Computed values

formula; space group; functional; average optical absorption energy of the F center from EOM-CCSD [eV]; EOM-CCSD excitation energy of the lowest F-center sub-band [eV]; energy splitting ΔE of the F center's optical absorption band in EOM-CCSD [eV]
NaLiS; P4/nmm; EOM-CCSD; 3.14; 2.84; 0.45